DFT results

Compound & Space group & Case & Functional & Remark & Result \\
\hline
demicheleite-(Br) (BiSBr) & No. 62 & +3.6% uniaxial strain along [010], other dimensions held & PBE+D3(BJ) & - & m$_{e}$* 0.41 m0 \\
rubidium niobium selenide (RbNbSe$_{3}$) & No. 38 & - & GGA-PBEsol & without LO-TO splitting & maximum zone-center phonon frequency (no LO-TO splitting) 291 1/cm \\
ordered In$_{0.5}$Ga$_{0.5}$N & No. 59 & - & rev-vdW-DF2 & doubtful: the gap is so narrow that the bands may be inverted & m$_{e}$* 0.06 m0 \\
Ga3PAs2 & Cm & Cm order & GGA-PBEsol & - & ΔH$_{f}$ -0.34 eV/atom \\